Computed values

According to r2SCAN+D3(BJ), a (10-10) slab of tin monoarsenide [P6_3/mmc] (thickness t = 13.7 Å) has a DOS near EF (about ±0.2 eV) of 0.300 states/eV per atom.
At the HSE06 level, a (1 0 0) slab of Rb-Au-Sn compound Rb3AuSn4 [Pmmn] (thickness t = 10.6 Å) shows a conduction band minimum below the vacuum level of 2.8 eV.
At the vdW-DF3-opt1 level, Sb substituting for Si (site 6 of 14) in GeSi7 [P1] (1 in 28) (remark: doubtful: it includes the strain energy of another functional's geometry) shows a substitutional energy of 0.9 eV.
At the WC level, the (100) surface of MoCr3Rh4 [I4/mmm] (9.3 Å film) (remark: not the ground state; doubtful) shows a computed VBM–CBM gap of 0.0 eV.
According to r²SCAN, a Ga substitutional on Sn (GaSn) in CaLa2CSn [P2/m] (sublattice concentration 1/6) has a substitutional energy of 1.5 eV.
According to HSE06, BeZn3Se4 [P-43m] has a computed widest gap in the density of states around EF of 3.004 eV and a computed gap between the highest occupied and lowest unoccupied levels of 3.004 eV.
At the HSE06 level, the Y-Pt-Al compound Y2Pt6Al [C2/m] shows a computed VBM–CBM gap of 0.0 eV.
At the HSE06+D3(BJ) level, AuLaSTe [R-3m] (remark: doubtful) shows a computed Eg^dir of 0.271 eV.
At the r2SCAN+SOC level, a Pb substitutional on Ga (PbGa) in Ca-Zn-Ga compound CaZn3Ga [I4mm] (sublattice concentration 1/5) shows a substitutional energy of 0.4 eV.
According to HSE06, a (10-10) slab of B8 baria (thickness t = 6.5 Å) has an average nearest-neighbor distance of 2.616 Å, a geometric slab thickness excluding atomic radii of 4.936 Å and a minimum interatomic distance of 2.582 Å.
At the r²SCAN level, a slab cut parallel to the (101) plane of Ta-W-Mn compound Ta3WMn2 (≈12-Å-thick layer, film plane {310} in the underlying cubic frame, outermost Mn exchanged for Cr) shows a net spin moment of 0.3 Bohr magnetons per atom.
At the HSE06 level, an In substitutional on Ga (InGa) (site 1 of 3) in gallium aluminum phosphide (Ga6AlP7) [I-4m2] (with 8.33% indium) shows a computed widest gap in the density of states around EF of 2.205 eV and a computed gap between the highest occupied and lowest unoccupied levels of 2.205 eV.
At the TM level, a Si substitutional on Ga (SiGa) in scandium gallium telluride (Sc5Ga2Te) [Fmmm] (sublattice concentration 1/8) shows a DOS near EF (about ±0.4 eV) of 1.150 states/eV per atom.
According to BEEF-vdW, a neutral Zr-on-Hf antisite defect (ZrHf) in hafnium zirconium niobium nitride (Hf2Zr5NbN8) [P2/m] (supercell of 32 atoms) has a DOS near EF (about ±0.4 eV) of 0.327 states/eV per atom.
According to r²SCAN, a (1 1 0) slab of barium zinc germanide (Ba3Zn4Ge2) [C2/m] (thickness t = 4.1 Å) (remark: doubtful) has a DOS near EF (about ±0.2 eV) of 0.360 states/eV per atom.
According to HSE06, a (1 1 0) slab of ruthenium palladium phosphide (RuPdP) [F-43m] (thickness t = 9.8 Å) has a work function Φ of 4.8 eV.
According to LDA, W3Al8 [C2/m] has an E_form of -0.2 eV atom⁻¹.
At the BEEF-vdW level, a neutral vacancy on the Y sublattice (VY) (16-fold site) in yttrium rhodium silicide (Y3RhSi3) [P-1] (28 atoms per supercell, pure elements as reference) (remark: doubtful: it includes the strain energy of another functional's geometry) shows an energy of formation of 3.7 eV.
According to optPBE-vdW, a Li substitutional on Ag (LiAg) in Ba-Sr-Ag compound BaSr2Ag6 [P6/mmm] (sublattice concentration 1/18) (remark: doubtful: it includes the strain energy of another functional's geometry) has a substitutional energy of 0.2 eV.
According to r²SCAN, a Ni substitutional on Ti (NiTi) in rutile titanium(IV) oxide [P4_2/mnm] (sublattice concentration 1/16) has a cell length a of 4.578 Å, a c of 2.947 Å, an average distance from the dopant site to its 6 nearest neighbors of 1.890 Å and a relative change in volume per atom of -1.032 %.
At the PBEsol level, a neutral Ag-on-Ti antisite defect (AgTi) (next to 3 Ag, 5 Al, 4 Cu and 4 Ti) in Ti-Ag-Cu-Al compound Ti2AgCuAl2 [Amm2] (36 atoms per supercell, pure elements as reference) shows an energy of formation of 0.4 eV.
According to MACE-MPA-0 (machine-learned potential), CsKUBr6 [F-43m] has a highest Γ-point phonon frequency of the simulation cell of 184.9 cm^-1.
At the rVV10 level, the (110) surface of Y3PdCu2 [P4/mmm] (4.9 Å film) shows a computed VBM–CBM gap of 0.0 eV.
According to r²SCAN, a Zr substitutional on Cu (ZrCu) in chalcopyrite CuBS2 (sublattice concentration 1/10) has a substitutional energy of 2.3 eV.
According to HSE06, the (10-10) surface of Rh2Pt7 [P-31m] (16.5 Å film) has a DOS near EF (about ±0.2 eV) of 1.220 states/eV per atom.
Experiment gives SrHfO3 (cubic perovskite, Pm-3m) a band gap of 6.1 eV. At the HSE06 level, strontium hafnium oxide [Cmcm] shows a computed widest gap in the density of states around EF of 5.596 eV and a computed gap between the highest occupied and lowest unoccupied levels of 5.596 eV.
At the r2SCAN+rVV10 level, a (0 0 1) slab of lead cadmium sulfide (Pb4CdS5) [I4/m] (thickness t = 5.9 Å) shows a surface energy γ of 0.3 J/m^2.
According to PBEsol, a neutral vacancy on the Sn sublattice (VSn) (next to 2 S and 4 Te) in SnHfS2Te2 [Cm] (36 atoms per supercell, pure elements as reference) has an energy of formation of 1.7 eV.
According to r²SCAN, the Ni-In compound Ni8In [I4/mmm] has an E_form of 0.0 eV atom⁻¹.
According to HSE06, a (0 1 0) slab of cesium barium cadmium oxide (Cs2BaCd2O4) [C2/m] (thickness t = 5.9 Å) has a computed Eg^dir of 2.884 eV.
At the PET-OMat-S (machine-learned potential) level, lead cadmium tin telluride (Pb2CdSnTe4) [P4/mmm] shows a volume per atom of 33 Å^3/atom.
At the OFR2 level, the Mg-Zn compound Mg5Zn [R32] (remark: doubtful) shows a DOS near EF (about ±0.4 eV) of 0.331 states/eV per atom.